Compound & Symmetry & Theory & Shear modulus [GPa] & Young's modulus [GPa] \\
\hline
SnGe$_4$Te$_5$ & Cm & r2SCAN+rVV10 & 26 & 62 \\
Be2DyIr3 & P6/mmm, no. 191 & DFT-r2SCAN & 82 & 217 \\
RbCuTeS$_3$ & P2$_1$/c & r2SCAN+rVV10 & 16 & 39 \\
YRu$_2$Si$_2$ & I4/mmm & r2SCAN+rVV10 & 89 & 227 \\
LiAg11Au4 & I4/mmm & DFT-r2SCAN & 28 & 77 \\
Mg$_4$NiGe & P4/nbm & DFT-PBEsol & 34 & 87 \\
Hg$_8$Mo$_3$O$_{13}$ & P2/c & r2SCAN+rVV10 & 20 & 52 \\
Mg$_2$Cu$_3$Zn & P6$_3$/mmc & DFT-r2SCAN & 46 & 120 \\